A vacancy of O next to interstitial H in hexagonal La2O3 (space group P-3m1) (charge -2, spin 3/2, on the O site with 4 La at a mean 2.39 Å, about C3v symmetry, nucleus: La with 1 H at 2.33 Å and 6 O at 2.37 to 2.90 Å, 3.78 Å from the atom with the most spin, mean of 3 alike) was studied in r²SCAN on HSE06 geometries (remark: the ground state is unsure), where its spin density integrated over the atom's Voronoi cell equals 0.320 electrons.
A silicon antisite on the carbon site in 4H-SiC (space group P6_3mc) (4H polytype, charge +1, spin 1/2, on the quasi-cubic site of C, about C1 symmetry, nucleus: Si with 4 C at 1.88 to 1.91 Å, 4.8 Å from the atom with the most spin) was studied in PBEsol on HSE06 geometries, where its spin density integrated over the atom's Voronoi cell equals 0.017 electrons.
Within DD-PBE0 on HSE06 geometries, Ga on Si's site next to interstitial Fe in diamond cubic Si (space group Fd-3m) (charge 0, spin 3/2, about C3v symmetry, nucleus: Si with 4 Si at 2.35 to 2.39 Å and 1 Fe at 2.79 Å, 2.79 Å from the atom with the most spin, mean of 3 alike) is found to have a spin density integrated over the atom's Voronoi cell of -0.015 electrons.
Within PBEsol on HSE06 geometries, P on Si's site next to a vacancy of N in β-Si3N4 (space group P63/m) (charge -1, spin 1/2, on the N site with 3 Si at a mean 1.74 Å, about C1 symmetry, nucleus: Si with 4 N at 1.73 to 1.74 Å, 5.03 Å from the atom with the most spin) (remark: this charge is never the stable one) is found to have a spin density integrated over the atom's Voronoi cell of 0.015 electrons.
Within r²SCAN on HSE06 geometries, a pair made of a gallium-site vacancy and interstitial fluorine in GaN (charge +1, spin 3/2, about C3v symmetry, nucleus: F with 1 N at 1.46 Å, part of the defect, 2.58 Å from the atom with the most spin) (remark: a state with opposed spins is lower; the ground state is unsure) is found to have a spin density integrated over the atom's Voronoi cell of 0.072 electrons.
A gallium substitutional on silicon in alpha-quartz SiO2 (charge 0, spin 1/2, about C1 symmetry, nucleus: Si with 4 O at 1.60 to 1.63 Å, 3.53 Å from the atom with the most spin) was studied in PBEsol on HSE06 geometries (remark: HSE06, which gave the structure, may spread the hole too far), where its spin density integrated over the atom's Voronoi cell equals 0.000 electrons.
Interstitial hydrogen in o-HfO2 (space group Pca2_1) (charge 0, spin 1/2, about C1 symmetry, nucleus: O with 4 Hf at 2.11 to 2.27 Å, 2.62 Å from the atom with the most spin) was studied in r²SCAN on HSE06 geometries (remark: this charge is never the stable one; the electron may be partly the host's own), where its spin density integrated over the atom's Voronoi cell equals 0.071 electrons.